aqueous [WO2(C7H4O3)(OH)(H2O)]⁻ ion, octahedral, singlet, ligand bound by 1 carboxyl O and 1 phenolic O; ligand, in any protonation state: salicylate by B3LYP-D4/C-PCM with 12 explicit outer waters -> W–O(ligand carboxyl) bond distance (mean) 2.041 angstrom, average of the W–O(Ar) bond lengths 2.077 angstrom, average tungsten–oxo bond length 1.753 angstrom, mean bond length ⟨W–OH⟩ 1.906 angstrom, W–water bond distance (avg.) 2.322 angstrom, H-bond count with outer waters (solute as donor) 3